Computed values

crystal	space group	case	method	result	experiment
ordered SnSe<sub>0.5</sub>S<sub>0.5</sub>Te	Pm	-	DFT-HSE06	mean density of states in a window of roughly ±0.4 eV centred on E<sub>F</sub> 0.171 states/eV per atom	-
HfMoZnZr(110) surface	P4mm	film thickness 7.1 Å	HSE12+SOC	work function φ 4.29 eV	-
CuSbS	Pnma	(010) surface, 5.9 Å film	DFT-r2SCAN	ionization potential 5.01 eV	-
Cu<sub>2</sub>S<sub>3</sub>Sn	Imm2	-	DFT-r2SCAN	G<sub>H</sub> 29.62 GPa; Young's modulus E in the Hill approximation 78.47 GPa; Hill-averaged Poisson ratio 0.325; polycrystalline P-wave velocity 4.908 km/s; transverse wave speed c<sub>T</sub> in a polycrystalline solid 2.501 km/s; Debye characteristic temperature from elastic data 307.4 K	Cu2S3Sn (phase not stated): longitudinal speed of sound = 4.95 km/s (298 K, ultrasonic), Debye temperature = 214 K